{"formula": "pristine (100) surface of TiN", "case": "reaction [C8H17S]* + Ru(tmm)(CO)3 → [C8H17S]Ru(tmm)(CO)2* + CO (Ru(tmm)(CO)3 = tricarbonyl(trimethylenemethane)ruthenium) at a full inhibitor layer of 1-octanethiol (bound by OctSH → C8H17S* + ½ H2; 5.6 per nm²), less one molecule per cell,, 1.78 nm² slab cell, gas phase at 10 Pa", "xc": "transition-state theory on optB88-vdW//r2SCAN+rVV10", "remark": "not checked against measurements; from a constrained structure, not a true saddle; the reference layer relaxed to a lower form; with estimated vibrations", "log10 of the reaction probability per collision (250 °C)": -33.5}